Simulation summary

We ran WC on Cd2SnGeP2Bi2 (space group C2, monoclinic) (remark: doubtful: it includes the strain energy of another functional's geometry) and found that its E_form is 0.09 eV per atom.